compound & symmetry & system & method & result & expt. \\
\hline
hexagonal SbB$_{7}$N$_{8}$ & P$\bar{6}$m2 & - & PBE+D3(BJ) & density 3.001 g/cm³; mean distance to the nearest neighbour 1.607 Å; lattice constant a 2.783 Å; lattice constant c 25.53 Å; mean distance from the Sb site to its 3 nearest neighbours 1.607 Å & - \\
trigonal InGa$_{2}$As$_{3}$ & P3m1 & +1.6% (10$\bar{1}$0) biaxial strain, out-of-plane dimension fixed & GFN1-xTB (tight binding) & energy relative to the unstrained cell 5.223 meV/atom; mean in-plane stress, positive in tension 2.064 GPa & - \\
orthorhombic tridymite (silica) & C222$_{1}$ & - & vdW-DF-C09 & theoretical band gap 5.9 eV & SiO2 (phase not stated): band gap = 8.8 eV \\
trigonal SnSbCl & P3m1 & under 6 GPa pressure & PBE+D3(BJ) & volume 26 Å³/atom & - \\